Computed values

* AlN (aluminum nitride), substitutional Li on the Al site, charge +1, spin 3/2, about C3v symmetry, nucleus: Al with 4 N at 1.87 to 1.91 Å, 3.14 Å from the atom with the most spin, mean of 3 alike: r²SCAN on HSE06 geometries (remark: the isotropic part lacks core polarization) ²⁷Al isotropic hyperfine coupling constant -2.96 MHz, ²⁷Al dipolar hyperfine coupling b (A$_∥$ = a$_{iso}$ + 2b) 0.38 MHz
* theta-aluminum oxide, substitutional N on the O site complexed with substitutional Mg on the Al site, charge +1, spin 1/2, on the O site with 3 Al at a mean 1.83 Å and the Al site with 6 O at a mean 1.93 Å, about C1 symmetry, nucleus: Al with 3 O at 1.72 to 1.76 Å and 1 N at 1.91 Å, 1.91 Å from the atom with the most spin: DD-PBE0 on HSE06 geometries (remark: the isotropic part lacks core polarization) ²⁷Al isotropic hyperfine coupling constant -26.1 MHz, ²⁷Al dipolar hyperfine coupling b (A$_∥$ = a$_{iso}$ + 2b) 1.38 MHz